Simulation summary

Ba2LiAg3In2Ge2 in Pmm2 by SCAN (remark: doubtful: it includes the strain energy of another functional's geometry) => mixing energy relative to Ba2LiAg3In4 and Ba2LiAg3Ge4 in the P-4m2 structure 5.358 meV per atom